First-principles data

Q: What does HSE06 on r2SCAN geometries give for an O atom (bonded to 2 In and 1 Zn; 2.88 Å from the defect) at interstitial H (charge -1; as a hydroxyl; nearest metals Zn at 2.7 Å, In at 2.7 Å, Ga at 3.0 Å, Ga at 3.1 Å and In at 3.2 Å) in amorphous InGaZnO4 of low density (5.24 g/cm³) (remark: such values missed their lab check; a learned potential made the glass; metals trap two of the electrons, and in HSE06 such forms are almost never as stable as charge +1; includes a lasting rearrangement of the glass)?
A: The C_Q (e²qQ/h) of ¹⁷O is 5.85 MHz.